Calculated properties

a Si dangling bond (backed by two Si and one O) near the interface of SiO2 on Si(001) under 1.5% biaxial compression (0.7 Å into the Si from interface 2, total charge 0, reaction: Si• + H2 → Si-H + H) was studied in HISS (remark: one path at one site in one model; the released atom ends up bonded, not free; the same calculation in HSE06 missed its lab check), where its barrier for the forward reaction equals 0.58 eV, its back-reaction barrier, Eb,rev equals 0.53 eV and its reaction energy equals 0.04 eV.
Within rev-vdW-DF2, the band of the Si-Cl stretch of Cl bonded to Si (one mode per cell) at the reacting site before the step HfCl3* → HfCl2* + Cl* (earlier: HfCl4 dissociates at its bond to Cl) on clean silicon (100) surface with p(2×2) dimer buckling (computational cell 1.2 nm² in area) is found to have an average length of the stretching bonds of 2.095 Å.
A complex of hafnium at the zirconium position and germanium at the zirconium position in monoclinic ZrO2 (charge +1, spin 1/2, about C1 symmetry, nucleus: Hf with 7 O at 2.02 to 2.26 Å, part of the defect, 2.13 Å from the atom with the most spin) was studied in PBEsol on HSE06 geometries, where its integrated spin magnetization in the atom's Voronoi volume equals -0.010 electrons.
A complex of an aluminum vacancy and interstitial carbon in Al3V (I4/mmm) (Al vacancy at Wyckoff 2b, D0_22 structure) was studied in LAK + defect scattering theory (remark: not checked against measurements; only the initial slope, as a whole at.% may add far less; may not be converged with the k-points), where its direction-averaged residual resistivity per atomic percent in the dilute limit equals 97.6 μΩ cm per at.%.
NiGe (Pnma) (MnP prototype, b < a < c setting, pure shear stress on (010) along [001], other strains free to relax) was studied in r²SCAN, where its stored elastic energy under 1.4% shear deformation equals 0.7 meV/atom, its stored elastic energy under 3.5% shear deformation equals 4.1 meV/atom, its stored elastic energy under 7% shear deformation equals 14.8 meV/atom, its stored elastic energy under 8.8% shear deformation equals 21.7 meV/atom, its stored elastic energy under 9.2% shear deformation equals 23.5 meV/atom and its stored elastic energy under 9.6% shear deformation equals 25.2 meV/atom.
Within r²SCAN+rVV10, the band of the bend of OH bonded to Si (mixed with the Si-O stretch of OH bonded to Si; one mode per cell) at the reacting site after the step O-MoCl3(OH)* + H2O → O-MoCl2(OH)2* + HCl (earlier: MoCl5 binds at O-H and loses Cl as HCl, then H2O replaces the grafted group's Cl with OH, releasing HCl) on low-cristobalite SiO2(101) (single-silanol coverage: 4.9 nm⁻²) (computational cell 1.6 nm² in area) (remark: not checked against measurements; the product may have lower forms) is found to have an IR intensity per cell with the field normal to the surface of 2.5 km/mol.
an extra W atom in amorphous HfO2 (mean over cells' lowest sites) was studied in DD-PBE0 on r²SCAN geometries (remark: not checked against measurements; a learned potential made the glass), where its (6+/5+) charge transition level above the VBM equals 2.72 eV and its (2+/0) charge transition level above the VBM equals 4.19 eV.
gaseous Co(acac)(C4H6)⁺ (quartet, cation of: (acetylacetonato)(butadiene)cobalt) was studied in r²SCAN-D4//ωB97X-D3(BJ) (remark: a ground state's spin is unsure), where its electronic energy of the S = 1/2 state relative to the S = 3/2 state equals -0.31 eV.